Calculated properties

## InAlP<sub>2</sub> (P-4m2) with 3.12% of the P sites occupied by Te (6.8×10²⁰ cm⁻³), ordered alloy, periodic array of neutral dopants, at the undoped r2SCAN lattice, no spin-orbit coupling
LAK on r2SCAN geometries results
remark: not checked against measurements
energy of the conduction-band valley on the Γ→Z line at 0.21 of its length relative to the CB minimum, undoped host: 0.137 eV
doping-induced change in the energy of the electron valley at 0.21 along the Γ→Z line above the conduction band edge: 0.017 eV
E<sub>c</sub>(R) − E<sub>CBM</sub> in the undoped host: 0.323 eV
shift on doping of the R conduction valley relative to the conduction band minimum: 0.019 eV